Computed values

Task: estimate the LDA result for Pd₂Ge (P6₃/mmc, no. 194).
Answer: cell volume per atom 14 A^3/atom